Simulation summary

Bi4Ta2O11 in P-1 was studied in r2SCAN, where its second-order elastic constant C45 equals -1.1 GPa, its second-order elastic constant C46 equals -6.9 GPa and its second-order elastic constant C56 equals 1.1 GPa.